DFT results

| formula | symmetry | case | method | remark | result |
|---|---|---|---|---|---|
| bixbyite In2O3 | Ia-3 | Ge on In's site next to N on O's site, charge +3, spin 1/2, on the In site with 6 O at a mean 2.19 Å, about C1 symmetry, nucleus: In with 6 O at 2.11 to 2.30 Å, 3.21 Å from the atom with the most spin | r2SCAN on HSE06 geometries | - | CQ(¹¹⁵In) 167 MHz; spin density integrated over the atom's Voronoi cell 0.009 electrons |
| WO + S channel of gas-phase WOS dissociation | - | - | B2GP-PLYP-D3(BJ)//ωB97X-D3(BJ) | not checked against measurements; a ground state's spin is unsure | bond strength (BDE, 0 K) 4.94 eV |
| SiHCl3* → SiHCl2* + Cl* on the Mo/Si-terminated (110) surface of tetragonal MoSi2 | - | - | optB88-vdW//rev-vdW-DF2 | not checked against measurements | reaction energy with each species adsorbed separately -0.31 eV |
| a-InGaZnO4 cooled at a rate of 3 × 10¹² K/s | - | O atom (neighbours In at 2.06 Å (which has 6 O), In at 2.07 Å (5 O), In at 2.09 Å (5 O)), defect-free, quenched sample 2, 1 eV broadening, energy scale calibrated to ZnO's measured peak | r2SCAN with a full core hole | such values missed their lab check; a learned potential made the glass | O K-edge onset energy (σ = 0.25 Mb) 531.45 eV; centre of gravity of the oxygen K-edge X-ray absorption spectrum over 528–548 eV 538.41 eV; E_peak (O K-edge XAS, peak 1 of 5) 532.8 eV; photon energy of O K-edge absorption peak 2 of 5 535.0 eV; O K-edge XANES peak position (peak 3 of 5) 538.4 eV; location of the 4th of 5 maxima in the O K-edge absorption cross-section 542.2 eV |
| Mo(110) (clean surface) | - | reaction BuNH2 → C4H10N* + H* (by C-H scission; BuNH2 = butylamine), 1.12 nm² cell, gas at 10 Pa | transition-state theory on rev-vdW-DF2//r2SCAN+rVV10 | this method missed its lab check on sticking probabilities; assumes that the H is carried off | base-10 logarithm of the per-site net rate in s⁻¹ at 150 °C, assuming no competing reactions 4.5; base-10 logarithm of the per-site net rate in s⁻¹ at 250 °C, assuming no competing reactions 4.4; base-10 logarithm of the per-site net rate in s⁻¹ at 350 °C, assuming no competing reactions 4.4; base-10 logarithm of the per-site net rate in s⁻¹ at 450 °C, assuming no competing reactions 4.3 |
| the reaction Rh(Cp)* → Rh(cyclo[CCHCHCHCH])* + H* on Rh(211) | - | - | harmonic transition-state theory on r2SCAN+rVV10//rev-vdW-DF2 | the same calculation in rev-vdW-DF2 missed its lab check on barriers; the slab's lower magnetic state isn't used | log10 of the rate constant of the forward reaction in s⁻¹ at 200 °C 3.8; log10 of the rate constant of the forward reaction in s⁻¹ at 300 °C 5.5; log10 of the rate constant of the forward reaction in s⁻¹ at 400 °C 6.7; 300 °C reverse rate constant per site at unit coverages, log10(k/s⁻¹) 5.1 |
| monoclinic (P21/c) HfO2 with Al on 12.5% of the cation sites and compensating vacancies on 3.12% of the O sites, with the dopants filling adjacent cation planes in turn, normal to the polar phase's c axis | - | stress-free, Hf28Al4O62 cell | HSE06 on r2SCAN+rVV10 geometries | not checked against measurements | ΔE relative to the polar Pca2_1 phase -49.8 meV per formula unit |
| InMe3 adsorbed on Si(100)-(2×1), with one H on each dimer atom | - | coverage 0.85 per nm², reacted: split into InCH3 (on Si) and 2 × CH3 (on Si), 2 In-C bonds opened | ωB97M-V//r2SCAN+rVV10 | not checked against measurements; other products may be lower | energy change on reactive adsorption of the gas-phase molecule (negative if exothermic) -1.59 eV |
| the Si adatom on Si/Ti-terminated FeB-type TiSi(001) | - | ideal cut, lowest-energy termination | r2SCAN | not checked against measurements; this ideal face wouldn't be stable in equilibrium | effective attempt frequency ν* (Vineyard) for migration across [010] 13 THz; abs(ν‡), imaginary mode at the transition state, across [010] 3.5 THz |
| O vacancy with two H inside, in amorphous InGaZnO (cation ratio In:Ga:Zn = 1:1:4) | - | mean over sites | HSE06 (relaxed in HSE06) + transition-state theory with r2SCAN prefactors | a learned potential made the glass; not checked against measurements; a larger cell would probably lower r2SCAN's barrier at some sites | log10 of the lowest-barrier hop rate per second, two H on metals → H2, charge 0, 100 °C -7.9; log10 of the lowest-barrier hop rate per second, two H on metals → H2, charge 0, 250 °C -1.8; log10 of the lowest-barrier hop rate per second, two H on metals → H2, charge 0, 400 °C 1.6 |
| baddeleyite-type hafnium oxide | - | C–N defect pair (C_O–N_O), charge +2, spin 1/2, on the O site with 3 Hf at a mean 2.08 Å and the O site with 3 Hf at a mean 2.08 Å, about C1 symmetry, nucleus: O with 4 Hf at 2.11 to 2.32 Å, 3.52 Å from the atom with the most spin | HSE06 | - | isotropic ¹⁷O hyperfine constant A_iso -6.21 MHz; ¹⁷O axial hyperfine parameter b with A∥ = a + 2b -1.67 MHz; nuclear quadrupole coupling constant of ¹⁷O -0.60 MHz; η_EFG 0.48; spin density integrated over the atom's Voronoi cell 0.011 electrons; s-projected spin magnetization within the atom's PAW sphere 0.001 electrons |
| layered hexagonal (held flat) GaN with Zn on 16.7% of the cation sites and Si on 16.7% of the cation sites | - | stress-free, one quasi-random Ga32Zn8Si8N48 cell | PBEsol | not checked against measurements | energy relative to the wurtzite phase 448.6 meV per formula unit |
| bare Ir(111) slab | - | Cl atom (in Cl5W; bonded to W, and to Ir of the surface; one of 4 alike) of reacted WCl6 (split into Cl5W (on Ir) and Cl (on Ir)), coverage 0.98 per nm² | PBEsol ΔSCF on r2SCAN+rVV10 geometries | not checked against measurements; other products may be lower | ΔEB(Cl 2p3/2) relative to W-bonded Cl in WCl6 gas with the surface's pre-adsorption work function added -1.66 eV |
| SiH3SiH adsorbed on the Co/Si termination of CoSi2(110) | - | - | RPBE//rev-vdW-DF2 | the same calculation in rev-vdW-DF2 missed its lab check; some starts fell apart, so it may be short-lived | ΔE_form (ref. SiH4(g) and H2(g)) -0.92 eV |
| Ru(0001) (clean surface) | - | reaction AlMe2(OiPr) → AlMe(OiPr)* + Me* (AlMe2(OiPr) = isopropoxodimethylaluminium) at a full inhibitor layer of bis(dimethylamino)dimethylsilane (bound by SiMe2(NMe2)2 → SiC6H17N2* + ½ H2; 1.9 per nm²), 1.57 nm² cell | rev-vdW-DF2//r2SCAN+rVV10 | not checked against measurements; from a constrained structure, not a true saddle; the inhibitors move aside, over an unknown barrier; the top may be a constrained point on the way into the layer | transition-state energy referenced to the reactants at infinite separation -0.28 eV |
| 4-atom Al cluster on the bare, p(2×2)-reconstructed Ge(100) surface with buckled dimers | - | lowest form found, unreacted with the surface | r2SCAN+rVV10 | this method missed its lab check; may include a change of the surface itself | ΔE for detaching one adatom to infinite separation on the surface 0.15 eV |
| gaseous AlOI | - | name: iodooxoaluminium | ωB97X-D3(BJ) | - | ω_harm (mode 1 of 4, numbered by increasing wavenumber) 166 cm⁻¹; ω_harm (mode 2 of 4, numbered by increasing wavenumber) 168 cm⁻¹; ω_harm (mode 3 of 4, numbered by increasing wavenumber) 338 cm⁻¹; ω_harm (mode 4 of 4, numbered by increasing wavenumber) 1137 cm⁻¹ |
| gas-phase dissociative electron attachment e⁻ + Si(iBu)Cl3 → Si(iBu)Cl2⁻ + Cl | - | - | B2GP-PLYP-D3(BJ)//ωB97X-D3(BJ) | not checked against measurements | minimum energy thermochemically required for the reaction at 0 K 2.56 eV |
| a-SiO2 (4.1 OH/nm²) | - | Si atom (in C2H6NSi; bonded to H, N and C, and to O of the surface) of the adsorbed product of the step O-SiH(NMe2)2* → O-SiH(NMeCH2)* + HNMe2 (earlier: SiH(NMe2)3 binds at O-H and loses NMe2 as HNMe2), coverage 0.69 per nm² | HSE06 ΔSCF on r2SCAN+rVV10 geometries | not checked against measurements; one small patch, and a learned potential made the glass; the surface is metastable, as it has a lower form; the product may have lower forms | core-level Si 2p3/2 binding-energy shift (relative to Si bonded to H and 3 N in gaseous SiH(NMe2)3) 1.56 eV |
| AlN | P63mc | ordered alloy with P on 1 of 8 N sites, wurtzite structure, neutral Al8N7P cell of symmetry P3m1, in tension along [0001], other stresses relaxed | r2SCAN | - | deformation energy ΔE at 1% strain in tension 1.1 meV atom⁻¹; deformation energy ΔE at 2.5% strain in tension 6.7 meV atom⁻¹; deformation energy ΔE at 5% strain in tension 26.8 meV atom⁻¹; deformation energy ΔE at 7.5% strain in tension 59.5 meV atom⁻¹; deformation energy ΔE at 10% strain in tension 103.0 meV atom⁻¹; deformation energy ΔE at 11.2% strain in tension 127.8 meV atom⁻¹ |
| LiTaO3 (lithium tantalate) | R3c, no. 161 | LiNbO3-type structure, in hydrostatic tension | RPBE | not checked against measurements | first-peak true stress of the perfect crystal under hydrostatic tensile loading 6.63 GPa; mean linear strain ε_eng at σ_peak 5 % |
| isolated neutral Pd–Hf atom pair | - | lowest electronic state found, relative to the separate atoms | scalar-relativistic LDA | not checked against measurements; lacks spin-orbit coupling, which matters here | V(r = 1.1 Å) 133.6 eV; V(r = 1.2 Å) 81.09 eV; V(r = 1.3 Å) 48.45 eV; V(r = 1.4 Å) 27.96 eV; V(r = 1.5 Å) 15.11 eV; V(r = 1.6 Å) 7.057 eV |
| transition state for inward diffusion of O at Al3Sc(111) with mixed Al/Sc termination | - | the most weakly bound atom of an adsorbed layer of 10.3 O atoms/nm² (9 per cell), with the others left on the surface, between its most stable site up to 2.15 Å deep and that 2.15 to 4.3 Å deep | rev-vdW-DF2 | the layer reconstructs the surface, and other reconstructions may be lower | Δr_max of the host atoms (due to all O in the cell) 0.75 Å; energy cost of the host-lattice distortion caused by all O atoms in the cell together 1.96 eV |
| gaseous Rh(C5Me5)(CO)2 | - | name: dicarbonyl(pentamethylcyclopentadienyl)rhodium | ωB97M-V//ωB97X-D3(BJ) | - | proportion of C 2p character in the vertically ionised molecular orbital 63 %; proportion of Rh 4d character in the vertically ionised molecular orbital 20 %; proportion of O 2p character in the vertically ionised molecular orbital 8 %; proportion of H 1s character in the vertically ionised molecular orbital 6 %; root-mean-square radius of the orbital emptied on vertical ionisation 2.3 Å |